Simulation summary

| Crystal | System | Functional | Remark | Core-level Ru 3d5/2 binding energy (from the Fermi level, calibrated to one measured line) [eV] | Core-level Ru 3d5/2 binding-energy shift (relative to the substrate's own line) [eV] | Initial-state part of the Ru 3d5/2 shift (relative to the substrate's own line) [eV] | Final-state (screening) part of the Ru 3d5/2 shift (relative to the substrate's own line) [eV] |
|---|---|---|---|---|---|---|---|
| Ru(0001)-(2×2) with 0.25 ML of O in hcp sites | surface Ru atom (bonded to O and 9 Ru, and to Br of the adsorbate; 1.2 Å below the adsorbate-free surface's top heavy atom; one of 3 alike) beside intact adsorbed HfBr4, adsorbed at a surface density of 0.99 × 10¹⁴ per cm² | r²SCAN ΔSCF on r²SCAN+rVV10 geometries | its lab check passed, but had no case like this; partly dissociated, with a bond stretched by over 18%; a bond of the surface opens | 280.08 | 0.08 | 0.18 | -0.10 |